Simulation summary

We ran PET-OMat-S (machine-learned potential) on AlGaIn2As4 [Pmm2] (+1.5% biaxial strain in the (100) plane) and found that its energy relative to the unstrained cell is 4.167 meV/atom and its mean in-plane stress, positive in tension is 1.651 GPa.